First-principles data

We ran r2SCAN on the magnesium gallium oxide Mg$_{3}$Ga$_{2}$O$_{6}$ (space group No. 26) and found that its E$_{f}$ is -2.52 eV per atom.
When olivine-type CaYGaO$_{4}$ is calculated with r2SCAN, the E$_{f}$ is -3.10 eV per atom.
We ran r2SCAN on the Co-Ir compound CoIr$_{8}$ (space group No. 139) and found that its E$_{f}$ is 0.03 eV per atom.
When Hf3TiC4 (space group P4/mmm) is calculated with r2SCAN, the E$_{f}$ is -1.02 eV per atom.
When BaZnPF (space group No. 129) is calculated with HSE06, the E$_{f}$ is -2.03 eV per atom.
We ran HSE06 on ordered MgTe$_{0.25}$Se$_{0.5}$S$_{0.25}$ (space group No. 31) and found that its E$_{f}$ is -1.35 eV per atom.
We ran r2SCAN on Ta4WGeB2 (space group I4/mcm, no. 140) and found that its E$_{f}$ is -0.66 eV per atom.
When Na2Ba2FeTi3Si4O18 (space group P1) is calculated with r2SCAN+U, the E$_{f}$ is -3.05 eV per atom.
We ran r2SCAN on the silver aluminum sulfide AgAl$_{5}$S$_{8}$ (space group No. 216) and found that its E$_{f}$ is -1.13 eV per atom.
We ran r2SCAN on the Fe-Ga-Al compound Fe$_{3}$GaAl$_{2}$ (space group No. 123) and found that its E$_{f}$ is -0.20 eV per atom.
We ran HSE06 on LuCu$_{4}$Rh$_{3}$(SO$_{4}$)$_{8}$ (space group No. 12) and found that its E$_{f}$ is -1.31 eV per atom.
When the Lu-Pd compound Lu$_{3}$Pd (space group No. 62) is calculated with r2SCAN, the E$_{f}$ is -0.48 eV per atom.
We ran r2SCAN+rVV10 on the magnesium mercury telluride Mg$_{2}$HgTe$_{3}$ (space group No. 9) and found that its E$_{f}$ is -0.73 eV per atom.
When cuprostibite (Cu$_{2}$Sb) is calculated with r2SCAN, the E$_{f}$ is 0.03 eV per atom. Experimentally, it has a formation enthalpy of -2.75 kcal/mol.
We ran r2SCAN on the Hf-Pd-Ga compound HfPdGa (space group No. 189) and found that its E$_{f}$ is -0.75 eV per atom.
When the strontium scandium sulfide SrSc$_{2}$S$_{4}$ (space group No. 62) is calculated with r2SCAN, the E$_{f}$ is -2.32 eV per atom.